Calculated properties

Compound & Space group & Case & Method & Remark & Result \\
\hline
CrGaAl$_{2}$ & I4/mmm, tetragonal & tungsten-for-chromium substitution (WCr), 1 in 8 & PBEsol+DMFT & - & largest lasting moment of a d shell in the paramagnet 1.927 μB; largest instantaneous moment of a d shell 2.603 μB \\
Cs$_{2}$AgCl$_{7}$ (010) & I4/mmm, tetragonal & 11.3 Å film & PET-OMat-S (machine-learned potential) & - & surface energy 0.07 J/m2 \\
C15 TaV$_{2}$ & - & lead-for-tantalum substitution (Pb$_{Ta}$), 1 in 8 & SCAN & - & density of states within about 0.4 eV of the Fermi level 1.039 states/eV per atom \\
Pd$_{4}$Te (101) & P$\bar{4}$2$_{1}$c, tetragonal & 7.9 Å film & LDA (VWN) & - & density of states within about 0.2 eV of the Fermi level 0.789 states/eV per atom \\
Ca$_{2}$HgBr$_{6}$ & C2/m, monoclinic & nanosheet, 3 layers & HSE12s+SOC & - & electron affinity 4.70 eV \\
Ti$_{4}$Al$_{3}$ & P6$_{3}$/m, hexagonal & - & DFT (PBEsol) & - & density of states within about 0.4 eV of the Fermi level 0.758 states/eV per atom; shear modulus (Hill average) 67.41 GPa; Young's modulus (Hill average) 170.1 GPa; elastic constant C11 207.8 GPa; elastic constant C12 68.55 GPa; elastic constant C13 78.07 GPa \\
Ba$_{3}$Ga$_{4}$Si$_{2}$ & C2/m, monoclinic & - & hybrid DFT (HSE06) & - & density of states within about 0.2 eV of the Fermi level 0.350 states/eV per atom \\
VWGeSi$_{3}$ & Amm2, orthorhombic & - & DFT-LDA & - & density of states within about 0.4 eV of the Fermi level 0.335 states/eV per atom \\
HfZrN$_{2}$O & I4mm, tetragonal & - & MACE-MPA-0 (machine-learned potential) & without LO-TO splitting & highest zone-center phonon frequency 656 cm-1 \\
CuF$_{3}$ (copper(III) fluoride) & C2/m, monoclinic & nanosheet, 2 layers & DFT-LDA & doubtful & work function 9.08 eV \\
KNaTeBr$_{6}$ (11$\bar{2}$0) & P312, trigonal & 7.3 Å film & hybrid DFT (HSE06) & - & ionization energy 7.15 eV \\
CoAgAl (100) & I4mm, tetragonal & 8.7 Å film & MACE-MPA-0 (machine-learned potential) & - & surface energy 1.39 J/m2 \\
BaTa$_{2}$Se$_{6}$ & C2/m, monoclinic & - & optB88-vdW & - & hole mass (harmonic mean over directions) 0.389 m_e \\
LaYAgAl & F-43m & (110) surface, 7.8 Å film & DFT (r2SCAN) & doubtful: the cell's symmetry or starting geometry may have kept it from a lower structure & work function 3.38 eV \\
TiPd$_{7}$Cu$_{4}$ & P$\bar{3}$m1, trigonal & - & hybrid DFT (HSE06) & - & density of states within about 0.4 eV of the Fermi level 0.355 states/eV per atom \\
HfTaGe & P4/nmm & (001) surface, 7.4 Å film & DFT (PBEsol) & - & computed band gap 0.00 eV \\